DFT results

HSE06 ΔSCF on r2SCAN+rVV10 geometries run on SiO2(101) (α-cristobalite, single SiOH: 4.9 nm⁻²), Cl atom (in CH3Cl3Ta; bonded to Ta; accepting an H bond from O; one of 3 alike) of the adsorbed product of the step O-TaCl4* + AlMe3 → O-TaMeCl3* + AlMe2Cl (earlier: TaCl5 binds at O-H and loses Cl as HCl), surface concentration Γ = 0.61 nm⁻² (remark: its lab check passed, but had no case like this; the product may have lower forms) finished: core-level Cl 2p3/2 binding energy (from the vacuum level of the adsorbate-free surface, calibrated to one measured line) = 205.00 eV
PBEsol ΔSCF on r2SCAN+rVV10 geometries run on bare Ru(0001), Cl atom (bonded to Si, and to Ru of the surface; one of 3 alike) of intact adsorbed SiHCl3, coverage 0.99 per nm² (remark: its lab check passed, but had no case like this; at best metastable, as a reacted form is lower) finished: core-level Cl 2p3/2 binding energy (from the Fermi level, calibrated to one measured line) = 200.58 eV
r2SCAN ΔSCF on r2SCAN+rVV10 geometries run on hydroxylated m-HfO2(-111) slab with 2.3 singly coordinated and 2.3 bridge-bonded OH groups per nm² of surface, Cl atom (in Cl3Hf; bonded to Hf) of the adsorbed product of the step O-H* + HfCl4 → O-HfCl3* + HCl, surface concentration Γ = 0.76 nm⁻² (remark: its lab check passed, but had no case like this; the product may have lower forms) finished: core-level Cl 2p3/2 binding energy (from the vacuum level of the adsorbate-free surface, calibrated to one measured line) = 203.79 eV